Calculated properties

monoclinic In2Ga3AlN6 (Cm, #8) by SevenNet-l3i5 (machine-learned potential) → enthalpy of formation -0.42 eV atom⁻¹
rhombohedral Mg5Au (R32, #155) by PBE → enthalpy of formation -0.20 eV atom⁻¹
orthorhombic CsAlBrF2 (Imm2, #44) by PET-MAD-S 1.6 (machine-learned potential) → enthalpy of formation -2.60 eV atom⁻¹
monoclinic Pb6SeTe5 (P2/m, #10) by PBEsol → enthalpy of formation -0.40 eV atom⁻¹
trigonal NiAg2In (P3m1, #156) by LDA (remark: doubtful: it includes the strain energy of another functional's geometry) → enthalpy of formation 0.14 eV atom⁻¹
WMoC (R3m) by LDA (remark: doubtful: it includes the strain energy of another functional's geometry) → enthalpy of formation -0.11 eV atom⁻¹
trigonal InBNAs (P3m1, #156) by LDA → enthalpy of formation -0.21 eV atom⁻¹
rhombohedral AlTiCN (R3m, #160) by PBE → enthalpy of formation -0.83 eV atom⁻¹
CrMoN2 (P-3m1) by MACE-MPA-0 (machine-learned potential) → enthalpy of formation -0.43 eV atom⁻¹
tetragonal BeCuO2 (I-42d, #122) by vdW-DF-cx (remark: doubtful: it includes the strain energy of another functional's geometry) → enthalpy of formation -1.68 eV atom⁻¹
trigonal Al3PAs2 (P3m1, #156) by SevenNet-l3i5 (machine-learned potential) → enthalpy of formation -0.55 eV atom⁻¹
orthorhombic tungsten tetraboride (WB4) (Immm, #71) by PBEsol → enthalpy of formation -0.16 eV atom⁻¹
CoSi (Fm-3m) by MACE-MPA-0 (machine-learned potential) → enthalpy of formation 0.12 eV atom⁻¹ [measured: CoSi (P213): formation enthalpy = -100.4 kJ/mol (298 K)]
cubic Cd2Mn2O7 (Fd-3m, #227) by WC → enthalpy of formation -1.44 eV atom⁻¹
tetragonal NiCoSi4 (P4/mmm, #123) by PET-OMat-S (machine-learned potential) → enthalpy of formation -0.43 eV atom⁻¹
PbCdS2 (R3m) by r²SCAN (remark: doubtful: it includes the strain energy of another functional's geometry) → enthalpy of formation -0.60 eV atom⁻¹
Pb2TeS (P4/mmm) by PBE → enthalpy of formation -0.21 eV atom⁻¹
cubic SnSiO4 (F-43m, #216) by PBE → enthalpy of formation -1.98 eV atom⁻¹
trigonal Y2CdSe4 (P3m1, #156), P3m1 chemical order, 75% hetero-pairs by MACE-MPA-0+D3(BJ) (machine-learned potential) → enthalpy of formation -1.19 eV atom⁻¹
rhombohedral In4AlN3P2 (R3m, #160) by revPBE → enthalpy of formation -0.03 eV atom⁻¹
trigonal InGaAlP3 (P3m1, #156) by PET-OMat-S (machine-learned potential) → enthalpy of formation -0.40 eV atom⁻¹
monoclinic TiTaGe2Si2 (C2, #5) by rSCAN (remark: doubtful: it includes the strain energy of another functional's geometry) → enthalpy of formation -0.37 eV atom⁻¹
rhombohedral In2Al3As4Sb (R3m, #160) by PBEsol → enthalpy of formation -0.25 eV atom⁻¹
monoclinic Sc3SbSe3Te3 (Pm, #6) by PBE+rVV10L (remark: doubtful: it includes the strain energy of another functional's geometry) → enthalpy of formation -1.07 eV atom⁻¹
RbTlTe (Pnma) by PET-MAD-S 1.6 (machine-learned potential) → enthalpy of formation -0.85 eV atom⁻¹
CsCl-type NbRu by SCAN → enthalpy of formation -0.18 eV atom⁻¹
monoclinic AlGa5N6 (Cm, #8) by MACE-MPA-0 (machine-learned potential) → enthalpy of formation -0.69 eV atom⁻¹
Mg3InGaO6 (R3m) by PBEsol → enthalpy of formation -2.33 eV atom⁻¹
tetragonal Pt3Ag2Cu7 (P-4m2, #115) by r²SCAN (remark: doubtful: it includes the strain energy of another functional's geometry) → enthalpy of formation -0.07 eV atom⁻¹
tetragonal CuSnO2 (P4/nmm, #129) by r²SCAN (remark: doubtful: it includes the strain energy of another functional's geometry) → enthalpy of formation -0.92 eV atom⁻¹
TaWC2 (Pmm2) by PBE → enthalpy of formation -0.20 eV atom⁻¹
monoclinic Bi4S3Te3 (C2/m, #12) by r²SCAN+D4 (remark: doubtful: it includes the strain energy of another functional's geometry) → enthalpy of formation -0.32 eV atom⁻¹